Ba2TmCu3O6 (P4/mmm): theory against experiment

### Lattice constant a
| source | value | notes |
|---|---|---|
| DFT-PBEsol | 3.809 Å | calculated |
| experiment | 3.849 Å | tetragonal, oxygen-deficient |

### Lattice constant c
| source | value | notes |
|---|---|---|
| DFT-PBEsol | 11.83 Å | calculated |
| experiment | 11.788 Å | tetragonal, oxygen-deficient |